Calculated properties

Sr7H12Br2 (P-6), holes by r2SCAN + SOC -> thermopower at 300 K for a doping level of 1e+18 cm⁻³ 680 uV/K, thermopower at 300 K for a doping level of 1e+19 cm⁻³ 482 uV/K, thermopower at 300 K for a doping level of 1e+20 cm⁻³ 288 uV/K, thermopower at 300 K for a doping level of 1e+21 cm⁻³ 110 uV/K
InO (I4/mmm, #139), hole transport by HSE06 + SOC -> thermopower at 300 K for a doping level of 1e+18 cm⁻³ 530 uV/K, thermopower at 300 K for a doping level of 1e+19 cm⁻³ 333 uV/K, thermopower at 300 K for a doping level of 1e+20 cm⁻³ 148 uV/K, thermopower at 300 K for a doping level of 1e+21 cm⁻³ 34 uV/K
PdSeO4 (C2/c, #15), free carriers (electrons) by r2SCAN + SOC (remark: The undoped crystal's own electrons and holes change the coefficient by 10 μV/K or more up to 10¹⁸ per cm³ at 900 K, and the second set's often at heavier doping and lower temperature too. Those values hang on the gap, and on giving electrons and holes the same relaxation time. r2SCAN usually makes a gap too narrow. HSE06 gives these bands a gap of 3.26 eV) -> thermopower at 300 K for a doping level of 1e+18 cm⁻³ -745 uV/K, thermopower at 300 K for a doping level of 1e+19 cm⁻³ -547 uV/K, thermopower at 300 K for a doping level of 1e+20 cm⁻³ -351 uV/K, thermopower at 300 K for a doping level of 1e+21 cm⁻³ -170 uV/K
BeCN2 (I-4m2, #119), hole transport by r2SCAN + SOC -> thermopower at 300 K for a doping level of 1e+18 cm⁻³ 613 uV/K, thermopower at 300 K for a doping level of 1e+19 cm⁻³ 415 uV/K, thermopower at 300 K for a doping level of 1e+20 cm⁻³ 222 uV/K, thermopower at 300 K for a doping level of 1e+21 cm⁻³ 69 uV/K
Ca4BiAsO (I4mm, #107), hole transport by r2SCAN + SOC -> thermopower at 300 K for a doping level of 1e+18 cm⁻³ 387 uV/K, thermopower at 300 K for a doping level of 1e+19 cm⁻³ 201 uV/K, thermopower at 300 K for a doping level of 1e+20 cm⁻³ 73 uV/K, thermopower at 300 K for a doping level of 1e+21 cm⁻³ 29 uV/K
InGaF4 (C2/c), holes by HSE06 + SOC -> thermopower at 300 K for a doping level of 1e+18 cm⁻³ 550 uV/K, thermopower at 300 K for a doping level of 1e+19 cm⁻³ 353 uV/K, thermopower at 300 K for a doping level of 1e+20 cm⁻³ 169 uV/K, thermopower at 300 K for a doping level of 1e+21 cm⁻³ 33 uV/K
ZrBr (R-3m, #166), free carriers (electrons) by HSE06 + SOC -> thermopower at 300 K for a doping level of 1e+18 cm⁻³ 44 uV/K, thermopower at 300 K for a doping level of 1e+19 cm⁻³ -53 uV/K, thermopower at 300 K for a doping level of 1e+20 cm⁻³ -314 uV/K, thermopower at 300 K for a doping level of 1e+21 cm⁻³ -150 uV/K
CuC4ONH7Cl (C2/m, #12), hole transport by r2SCAN + SOC (remark: The holes are so heavy that they may hop rather than move in bands, which the calculation assumes) -> thermopower at 300 K for a doping level of 1e+18 cm⁻³ 763 uV/K, thermopower at 300 K for a doping level of 1e+19 cm⁻³ 564 uV/K, thermopower at 300 K for a doping level of 1e+20 cm⁻³ 365 uV/K, thermopower at 300 K for a doping level of 1e+21 cm⁻³ 160 uV/K
orthorhombic SiS2 (Ibam, #72), free carriers (electrons) by r2SCAN + SOC -> thermopower at 300 K for a doping level of 1e+18 cm⁻³ -544 uV/K, thermopower at 300 K for a doping level of 1e+19 cm⁻³ -347 uV/K, thermopower at 300 K for a doping level of 1e+20 cm⁻³ -161 uV/K, thermopower at 300 K for a doping level of 1e+21 cm⁻³ -39 uV/K
Ti9SnO20 (C2/m), electrons by HSE06 + SOC -> thermopower at 300 K for a doping level of 1e+18 cm⁻³ -718 uV/K, thermopower at 300 K for a doping level of 1e+19 cm⁻³ -520 uV/K, thermopower at 300 K for a doping level of 1e+20 cm⁻³ -325 uV/K, thermopower at 300 K for a doping level of 1e+21 cm⁻³ -143 uV/K
Bi2WO6 (Aea2, #41), hole transport by r2SCAN + SOC -> thermopower at 300 K for a doping level of 1e+18 cm⁻³ 679 uV/K, thermopower at 300 K for a doping level of 1e+19 cm⁻³ 481 uV/K, thermopower at 300 K for a doping level of 1e+20 cm⁻³ 286 uV/K, thermopower at 300 K for a doping level of 1e+21 cm⁻³ 114 uV/K
Mg(H2PO4)2·2H2O (P2_1/c, #14), free carriers (electrons) by HSE06 + SOC -> thermopower at 300 K for a doping level of 1e+18 cm⁻³ -404 uV/K, thermopower at 300 K for a doping level of 1e+19 cm⁻³ -213 uV/K, thermopower at 300 K for a doping level of 1e+20 cm⁻³ -67 uV/K
anatase TiO2 (I41/amd), electrons by r2SCAN + SOC -> thermopower at 300 K for a doping level of 1e+18 cm⁻³ -484 uV/K, thermopower at 300 K for a doping level of 1e+19 cm⁻³ -289 uV/K, thermopower at 300 K for a doping level of 1e+20 cm⁻³ -118 uV/K, thermopower at 300 K for a doping level of 1e+21 cm⁻³ -30 uV/K
Er2MgGe2 (P4/mbm, #127), free carriers (electrons) by r2SCAN + SOC (remark: The undoped crystal's own electrons and holes change the coefficient by 10 μV/K or more up to 10²¹ per cm³ at 300 K, up to 10²¹ at 600 K and up to 10²¹ at 900 K, and the second set's often at heavier doping and lower temperature too. Those values, of which some even have their sign reversed, hang on the overlap, and on giving electrons and holes the same relaxation time. r2SCAN can close a real gap. In the DFT code and without spin-orbit coupling, HSE06 gives these bands no gap) -> thermopower at 300 K for a doping level of 1e+18 cm⁻³ 2 uV/K, thermopower at 300 K for a doping level of 1e+19 cm⁻³ 2 uV/K, thermopower at 300 K for a doping level of 1e+20 cm⁻³ 2 uV/K, thermopower at 300 K for a doping level of 1e+21 cm⁻³ 3 uV/K
Tl2Pt2O7 pyrochlore, free carriers (electrons) by HSE06 + SOC -> thermopower at 300 K for a doping level of 1e+18 cm⁻³ -390 uV/K, thermopower at 300 K for a doping level of 1e+19 cm⁻³ -201 uV/K, thermopower at 300 K for a doping level of 1e+20 cm⁻³ -64 uV/K
ordered SnTe0.2Se0.8 (C2/m, #12), hole transport by HSE06 + SOC -> thermopower at 300 K for a doping level of 1e+18 cm⁻³ 163 uV/K, thermopower at 300 K for a doping level of 1e+19 cm⁻³ 196 uV/K, thermopower at 300 K for a doping level of 1e+20 cm⁻³ 59 uV/K, thermopower at 300 K for a doping level of 1e+21 cm⁻³ 39 uV/K
AgMg2InSe4 (Cm, #8), free carriers (electrons) by r2SCAN + SOC (remark: The undoped crystal's own electrons and holes change the coefficient by 10 μV/K or more up to 10¹⁸ per cm³ at 900 K, and the second set's often at heavier doping and lower temperature too. Those values hang on the gap, and on giving electrons and holes the same relaxation time. r2SCAN usually makes a gap too narrow. HSE06 gives these bands a gap of 1.15 eV) -> thermopower at 300 K for a doping level of 1e+18 cm⁻³ -258 uV/K, thermopower at 300 K for a doping level of 1e+19 cm⁻³ -99 uV/K, thermopower at 300 K for a doping level of 1e+20 cm⁻³ -29 uV/K
MgSnAsP (I2_12_12_1, #24), hole transport by HSE06 + SOC -> thermopower at 300 K for a doping level of 1e+18 cm⁻³ 487 uV/K, thermopower at 300 K for a doping level of 1e+19 cm⁻³ 298 uV/K, thermopower at 300 K for a doping level of 1e+20 cm⁻³ 141 uV/K, thermopower at 300 K for a doping level of 1e+21 cm⁻³ 56 uV/K
Zn(IO3)2 (P21), electrons by HSE06 + SOC -> thermopower at 300 K for a doping level of 1e+18 cm⁻³ -665 uV/K, thermopower at 300 K for a doping level of 1e+19 cm⁻³ -467 uV/K, thermopower at 300 K for a doping level of 1e+20 cm⁻³ -271 uV/K, thermopower at 300 K for a doping level of 1e+21 cm⁻³ -90 uV/K
CaMg3O4 (Pmmm, #47), free carriers (electrons) by HSE06 + SOC -> thermopower at 300 K for a doping level of 1e+18 cm⁻³ -359 uV/K, thermopower at 300 K for a doping level of 1e+19 cm⁻³ -174 uV/K, thermopower at 300 K for a doping level of 1e+20 cm⁻³ -50 uV/K
TaO(PO4) (Pnma, #62), free carriers (electrons) by r2SCAN + SOC -> thermopower at 300 K for a doping level of 1e+18 cm⁻³ -638 uV/K, thermopower at 300 K for a doping level of 1e+19 cm⁻³ -441 uV/K, thermopower at 300 K for a doping level of 1e+20 cm⁻³ -254 uV/K, thermopower at 300 K for a doping level of 1e+21 cm⁻³ -78 uV/K
Sr5CaAl2O8F2 (Fmm2, #42), hole transport by HSE06 + SOC -> thermopower at 300 K for a doping level of 1e+18 cm⁻³ 662 uV/K, thermopower at 300 K for a doping level of 1e+19 cm⁻³ 464 uV/K, thermopower at 300 K for a doping level of 1e+20 cm⁻³ 273 uV/K, thermopower at 300 K for a doping level of 1e+21 cm⁻³ 104 uV/K
Ca2BN2Cl (Pnma, #62), free carriers (electrons) by r2SCAN + SOC -> thermopower at 300 K for a doping level of 1e+18 cm⁻³ -392 uV/K, thermopower at 300 K for a doping level of 1e+19 cm⁻³ -203 uV/K, thermopower at 300 K for a doping level of 1e+20 cm⁻³ -65 uV/K, thermopower at 300 K for a doping level of 1e+21 cm⁻³ -51 uV/K
Sr4Ti5Si4O22 (C2/m, #12), hole transport by r2SCAN + SOC (remark: The holes are so heavy that they may hop rather than move in bands, which the calculation assumes) -> thermopower at 300 K for a doping level of 1e+18 cm⁻³ 686 uV/K, thermopower at 300 K for a doping level of 1e+19 cm⁻³ 488 uV/K, thermopower at 300 K for a doping level of 1e+20 cm⁻³ 289 uV/K, thermopower at 300 K for a doping level of 1e+21 cm⁻³ 84 uV/K
Ba2GeSe2S2 (P21/m), electrons by r2SCAN + SOC -> thermopower at 300 K for a doping level of 1e+18 cm⁻³ -455 uV/K, thermopower at 300 K for a doping level of 1e+19 cm⁻³ -263 uV/K, thermopower at 300 K for a doping level of 1e+20 cm⁻³ -112 uV/K, thermopower at 300 K for a doping level of 1e+21 cm⁻³ -35 uV/K
Li4NH (I4_1/a, #88), free carriers (electrons) by HSE06 + SOC -> thermopower at 300 K for a doping level of 1e+18 cm⁻³ -403 uV/K, thermopower at 300 K for a doping level of 1e+19 cm⁻³ -212 uV/K, thermopower at 300 K for a doping level of 1e+20 cm⁻³ -69 uV/K, thermopower at 300 K for a doping level of 1e+21 cm⁻³ -77 uV/K
ordered Mg0.25Cd0.75S (P-43m, #215), hole transport by HSE06 + SOC -> thermopower at 300 K for a doping level of 1e+18 cm⁻³ 608 uV/K, thermopower at 300 K for a doping level of 1e+19 cm⁻³ 411 uV/K, thermopower at 300 K for a doping level of 1e+20 cm⁻³ 226 uV/K, thermopower at 300 K for a doping level of 1e+21 cm⁻³ 84 uV/K
ScAl2F9 (P-3m1, #164), free carriers (electrons) by r2SCAN + SOC (remark: The electrons are so heavy that they may hop rather than move in bands, which the calculation assumes) -> thermopower at 300 K for a doping level of 1e+18 cm⁻³ -886 uV/K, thermopower at 300 K for a doping level of 1e+19 cm⁻³ -688 uV/K, thermopower at 300 K for a doping level of 1e+20 cm⁻³ -489 uV/K, thermopower at 300 K for a doping level of 1e+21 cm⁻³ -290 uV/K
Ba2Sr2Bi2S (I4/mmm, #139), free carriers (electrons) by r2SCAN + SOC (remark: The undoped crystal's own electrons and holes change the coefficient by 10 μV/K or more up to 10¹⁸ per cm³ at 600 K and up to 10¹⁹ at 900 K, and the second set's often at heavier doping and lower temperature too. Those values hang on the gap, and on giving electrons and holes the same relaxation time. r2SCAN usually makes a gap too narrow. HSE06 gives these bands a gap of 0.60 eV) -> thermopower at 300 K for a doping level of 1e+18 cm⁻³ -341 uV/K, thermopower at 300 K for a doping level of 1e+19 cm⁻³ -160 uV/K, thermopower at 300 K for a doping level of 1e+20 cm⁻³ -51 uV/K
Pb4Zr3TiO12 (Cm, #8), hole transport by r2SCAN + SOC -> thermopower at 300 K for a doping level of 1e+18 cm⁻³ 570 uV/K, thermopower at 300 K for a doping level of 1e+19 cm⁻³ 372 uV/K, thermopower at 300 K for a doping level of 1e+20 cm⁻³ 186 uV/K, thermopower at 300 K for a doping level of 1e+21 cm⁻³ 65 uV/K
NdCuW2O8 (P-1), holes by r2SCAN + SOC (remark: The undoped crystal's own electrons and holes change the coefficient by 10 μV/K or more up to 10¹⁸ per cm³ at 900 K, and the second set's often at heavier doping and lower temperature too. Those values hang on the gap, and on giving electrons and holes the same relaxation time. r2SCAN usually makes a gap too narrow. In the DFT code and without spin-orbit coupling, HSE06 gives these bands a gap of 2.52 eV) -> thermopower at 300 K for a doping level of 1e+18 cm⁻³ 674 uV/K, thermopower at 300 K for a doping level of 1e+19 cm⁻³ 476 uV/K, thermopower at 300 K for a doping level of 1e+20 cm⁻³ 282 uV/K, thermopower at 300 K for a doping level of 1e+21 cm⁻³ 113 uV/K
Hg2ZnTe3 (Cc, #9), hole transport by HSE06 + SOC -> thermopower at 300 K for a doping level of 1e+18 cm⁻³ 426 uV/K, thermopower at 300 K for a doping level of 1e+19 cm⁻³ 236 uV/K, thermopower at 300 K for a doping level of 1e+20 cm⁻³ 88 uV/K, thermopower at 300 K for a doping level of 1e+21 cm⁻³ 28 uV/K